WGe2 [I4/mmm], (001) surface; r2SCAN; E_ads of H₂O (r2SCAN): -0.25 eV; E_ads of NH₃ (r2SCAN): -0.63 eV; r2SCAN adsorption energy difference (H₂O minus NH₃): 0.38 eV
Ti20PtCu16P24Te8 [P-3m1], (0001) surface, slab: large; r2SCAN; E_ads of H₂O (r2SCAN): -0.40 eV; E_ads of NH₃ (r2SCAN): -0.85 eV; r2SCAN adsorption energy difference (H₂O minus NH₃): 0.45 eV
Ni₂₈Pt₄Ge₃₀BAs [P1], (001) surface plane, slab: large; r2SCAN; E_ads of H₂O (r2SCAN): -0.50 eV; E_ads of NH₃ (r2SCAN): -1.26 eV; r2SCAN adsorption energy difference (H₂O minus NH₃): 0.76 eV
delafossite palladium cobaltate [R3̄m], (0001) surface plane, slab: large; r2SCAN; E_ads of H₂O (r2SCAN): -0.91 eV; E_ads of NH₃ (r2SCAN): -1.51 eV; r2SCAN adsorption energy difference (H₂O minus NH₃): 0.60 eV
Ti11Ge4N18 [C2/m], (001) surface; r2SCAN; E_ads of H₂O (r2SCAN): -0.30 eV
Co₄OsPt₃ [P6̄m2], (0001) surface plane; r2SCAN; E_ads of H₂O (r2SCAN): -0.49 eV
Ir5Ge [C2/m], (100) surface, slab: large; r2SCAN; E_ads of H₂O (r2SCAN): -0.52 eV; E_ads of NH₃ (r2SCAN): -1.15 eV; r2SCAN adsorption energy difference (H₂O minus NH₃): 0.63 eV
Mn₂Co₈Ir₁₀B [P6₃/mmc], (0001) surface plane; r2SCAN; E_ads of H₂O (r2SCAN): -0.59 eV
Mo₆Os [C2/m], (001) surface plane, slab: large; r2SCAN; E_ads of H₂O (r2SCAN): -0.51 eV; E_ads of NH₃ (r2SCAN): -0.96 eV; r2SCAN adsorption energy difference (H₂O minus NH₃): 0.46 eV
CoPt₅P [P4/mmm], (001) surface plane, slab: large; r2SCAN; E_ads of H₂O (r2SCAN): -0.19 eV; E_ads of NH₃ (r2SCAN): -0.53 eV; r2SCAN adsorption energy difference (H₂O minus NH₃): 0.34 eV
K2MgSnO4 [I-4], (100) surface; r2SCAN; E_ads of H₂O (r2SCAN): -1.28 eV
Mn₇Co₁₆OsSi₈ [Fm3̄m], (110) surface plane, slab: large; r2SCAN; E_ads of H₂O (r2SCAN): -0.56 eV; E_ads of NH₃ (r2SCAN): -1.11 eV; r2SCAN adsorption energy difference (H₂O minus NH₃): 0.55 eV
scheelite scandium vanadate, (001) surface plane, slab: large; r2SCAN; E_ads of H₂O (r2SCAN): -0.97 eV; E_ads of NH₃ (r2SCAN): -1.04 eV; r2SCAN adsorption energy difference (H₂O minus NH₃): 0.070 eV
MgNiIr₅CdB₂ [P2/m], (100) surface plane, slab: large; r2SCAN; E_ads of H₂O (r2SCAN): -0.89 eV; E_ads of NH₃ (r2SCAN): -1.38 eV; r2SCAN adsorption energy difference (H₂O minus NH₃): 0.49 eV
Ni₁₆Ge₁₄BAs [Pm], (021) surface plane, slab: large; r2SCAN; E_ads of H₂O (r2SCAN): -0.51 eV; E_ads of NH₃ (r2SCAN): -0.95 eV; r2SCAN adsorption energy difference (H₂O minus NH₃): 0.44 eV
Mo2Si [P4/nmm], (001) surface, slab: large; r2SCAN; E_ads of H₂O (r2SCAN): -0.32 eV